Computed values

According to BEEF-vdW on rescaled rev-vdW-DF2 geometries, the MnP-type RhSi(011) slab with one Ge-for-Si substitution 2.6 Å from its Si-terminated surface (b < a < c setting) (remark: the same calculation in rev-vdW-DF2 missed its lab check on pure metals) has a substitution energy of Ge for Si relative to bulk Ge and bulk Si of 0.70 eV and a segregation energy relative to the equivalent site 4.2 Å below the surface (negative if this site is favored) of 0.04 eV.
According to r2SCAN ΔSCF, interstitial Ge in zinc-blende Si0.5Ge0.5 (an ordered alloy, charge +2, atom: Si with 5 Ge at 2.40 to 2.53 Å, 2.5 Å from the defect) (remark: such values missed their lab check; one k-point can split like atoms by about 0.3 eV; the frozen core may make Si's shifts 10 to 20% too large; less sure, as charge may have moved towards the hole) has a Si 2p binding energy shift with respect to the pristine bulk of 0.82 eV and a final-state relaxation contribution to the Si 2p BE shift from the perfect-lattice value of -0.09 eV.
According to rev-vdW-DF2, BH* on Mo(111) (lateral cell area: 1.2 nm²) (remark: lies above a mixture of thinner and denser layers in rev-vdW-DF2) has an electron work function at a surface coverage of 2.5 nm⁻² of 4.44 eV and a Bader net charge per adsorbed species (mean) at 2.5/nm² of -0.70 e.
At the r2SCAN+rVV10 level, the reaction Ta(NMe2)5 → Ta(NMe2)4* + NMe2* (Ta(NMe2)5 = pentakis(dimethylamido)tantalum) at a full inhibitor layer of bis(dimethylamino)dimethylsilane (bound by SiMe2(NMe2)2 → SiC4H12N* + C2H6N*; 1.3 per nm²), less one molecule per cell, on bare W(110) (1.48 nm² cell) shows an atoms-in-molecules (AIM) charge of the reacting W atom at the transition state of 0.29 e, an atoms-in-molecules (AIM) charge of the reacting Ta atom at the transition state of 2.22 e and an atoms-in-molecules (AIM) charge of the reacting N atom at the transition state of -1.19 e.
At the HSE06 hybrid DFT level, V_O near the a-ZrO2/a-SiO2 interface (3.1 Å deep in the a-SiO2 layer measured from interface 1, bonded to 2 Si) (remark: one site in one model; shallow levels aren't counted) shows a stable charge state q at E_F = E_V (amorphous ZrO2) of 2 e and an equilibrium charge state at E_F = E_C in a-ZrO2 of 0.00 e.
At the GGA-PBEsol level, the band of the rock of CH3 bonded to Si (mixed with the antisymmetric Si-C stretch of CH3 bonded to Si; the lower in wavenumber of 2 such; 2 modes per cell) at the reacting site after the step O-H* + SiMe3(NMe2) → O-SiMe3* + HNMe2 on amorphous Al2O3 with a surface OH density of 7.2 nm⁻² (A_cell = 1.1 nm²) (remark: such values missed their lab check in r2SCAN+rVV10; one small patch, and a learned potential made the glass; the product may have lower forms) shows an intensity-weighted mean harmonic frequency of 729 1/cm.
At the r2SCAN+rVV10 level, Pca2₁ HfO2 with 3.12% Ca on cation sites, compensated by vacancies on 1.56% of O sites ((001)-oriented film at 0% epitaxial strain, biaxial, one Hf31CaO63 special quasirandom structure, uniform switching through the Pbcm phase, oxygen ions passing through the cation planes) shows an anion switching displacement relative to the cations (mean) of 0.693 Å and a Z* of an anion averaged over its travel of -2.02 e.
At the PBEsol ΔSCF on r2SCAN+rVV10 geometries level, a C atom (bonded to 3 H and N; one of 8 alike) of intact adsorbed Zr(NMe2)4 on bare NiAl(110) (coverage 1.08 per nm²) (remark: not checked against measurements) shows a C 1s binding energy plus the adsorbate-free surface's work function, minus the 1s binding energy of C bonded to 3 H and N in gas-phase Zr(NMe2)4 of -0.82 eV.
At the ωB97M-V//ωB97X-D3(BJ) level, the gas-phase dissociation Pt(CO)3(PH3) → Pt(CO)3 + PH3 (remark: not checked against measurements) shows a bond dissociation energy at 0 K of 0.65 eV.
According to a collision-limit estimate on CCSD(T)//PBE0-D3(BJ), the gas-phase reaction WCl4(OH)2 → WCl4(OH) + OH (remark: not checked against measurements) has a log10(k∞,max/s⁻¹) at 200 °C of -13.1, a log10(k∞,max/s⁻¹) at 300 °C of -7.6 and a log10(k∞,max/s⁻¹) at 400 °C of -3.7.
At the GGA-PBEsol level, HfO2:Ti (Pca2₁, Ti on 6.25% of cation sites) ((111) film, ε_xx = ε_yy = -3%, single SQS cell (Hf30Ti2O64), lowest unconstrained switching pathway found, 32 f.u. switched) (remark: not checked against measurements; the path passes a structure below both polar states) shows a polarization switching barrier of 16.4 meV per formula unit.
According to a collision-limit estimate on CCSD(T)//PBE0-D3(BJ), the gas-phase reaction TaCl(NMe2)4 → TaCl(NMe2)3 + NMe2 (remark: not checked against measurements) has a log10(k∞,max/s⁻¹) at 200 °C of -13.6, a log10(k∞,max/s⁻¹) at 300 °C of -7.7 and a log10(k∞,max/s⁻¹) at 400 °C of -3.6.